With rev-vdW-DF2, we obtain for the Al(CH3)2Cl* + RhCl(CO)2* → Al(CH3)2Cl2* + Rh(CO)2* step on the (110) surface of RhAl with mixed Al/Rh termination (remark: this method puts whole depositions too far uphill) a reaction energy (each species adsorbed separately) of -0.29 eV.
Calculations on the splitting of adsorbed SiBr2Cl2 into adsorbed SiBrCl2 and one bromine adatom on the silicon-terminated (210) face of TiSi (axis lengths b < c < a) with rev-vdW-DF2 (remark: not checked against measurements) yield a reaction energy (each species adsorbed separately) of -1.88 eV.
With optB88-vdW//rev-vdW-DF2, we obtain for CH3I* decomposition to CH3* + I* over Mo/N-terminated β-Mo2N(001) (remark: not checked against measurements) a reaction energy (each species adsorbed separately) of -2.00 eV.
With RPBE//rev-vdW-DF2, we obtain for MoH* + H* -> Mo* + H2* on molybdenum(110) (remark: this method puts whole depositions too far uphill) a reaction energy (each species adsorbed separately) of 0.79 eV.
Calculations on the reaction OH* + BuSH → SBu* + H2O (BuSH = butanethiol) on OH-terminated 4H-SiC(0001) (one OH per surface Si atom) (0.98 nm² cell) with optB88-vdW//r2SCAN+rVV10 (remark: not checked against measurements; on the hexagonally stacked one of this polytype's two terraces) yield a reaction energy (from the separated reactants to the adsorbed products) of 0.43 eV, a reaction energy (from the separated reactants to the separated products) of 0.78 eV and a desorption energy of the gaseous product of 0.34 eV.
With ωB97M-V//r2SCAN+rVV10, we obtain for the reaction NH2* + Hhfac → hfac* + NH3 (Hhfac = hexafluoroacetylacetone (enol)) on amorphous Si3N4 with 4.3 NH2 and 4.3 NH per nm² (1.16 nm² cell) (remark: not checked against measurements; its edge-sharing tetrahedra may be unusually reactive; one patch of a glass that a learned potential made; the slab has a lower form) a reaction energy (from the separated reactants to the adsorbed products) of -0.87 eV, a reaction energy (from the separated reactants to the separated products) of -0.79 eV and a desorption energy of the gaseous product of 0.08 eV.
With RPBE//rev-vdW-DF2, we obtain for the reaction ZrCpCl2* → ZrCpCl* + Cl* on Si-terminated ZrSi2(021) (axes c < a < b) (remark: this method puts whole depositions too far uphill) a reaction energy (each species adsorbed separately) of 0.00 eV.
With optB88-vdW//rev-vdW-DF2, we obtain for the decomposition of surface-bound Ni(CH3C(O)CHC(CH2)O)(acac) to adsorbed nickel mono(acetylacetonate) and adsorbed CH3C(O)CHC(CH2)O on the nickel (111) surface (acac: acetylacetonate) (remark: this method puts whole depositions too far uphill) a reaction energy (each species adsorbed separately) of 0.54 eV.